Simulation summary

In₂AlN₃ (space group P3m1, No. 156) by rSCAN → harmonic average of the effective mass of holes over crystal directions 0.370 m0
Cu₂In₃Bi (space group Fmm2, No. 42) by HSE (remark: without LO-TO splitting) → highest phonon wavenumber at q = 0 (without LO–TO splitting) 137 cm⁻¹
MgHgZn₄Te₆ (space group P3m1, No. 156) by PET-OMat-S+D3(BJ) (machine-learned potential) → bulk modulus K 44 GPa
CaTi2O4 (space group Cmcm), +1% biaxial strain in the (001) plane, other dimensions held by r²SCAN → mean nearest-neighbour distance 2.056 angstrom, d_min(Ti–first shell) 1.973 angstrom, longest center-to-vertex distance in the Ti coordination polyhedron 2.139 angstrom